[harmonic transition-state theory on RPBE//rev-vdW-DF2] the reaction NH3* → NH2* + H* on Mo(111): 200 °C forward rate constant, log10(k/s⁻¹) = 3.6, 300 °C forward rate constant, log10(k/s⁻¹) = 5.0, 400 °C forward rate constant, log10(k/s⁻¹) = 6.1, log10(k_rev/s⁻¹) at 300 °C, per site at unit coverages = -0.2, log10 of the probability of reaction per surface impingement from the gas at 300 °C = -4.7